DFT results

r2SCAN run on CsTi3Bi5 (P6/mmm) finished: single-crystal elastic constant C33 = 19.3 GPa, single-crystal elastic constant C44 = 9.4 GPa, single-crystal elastic constant C66 = 24.7 GPa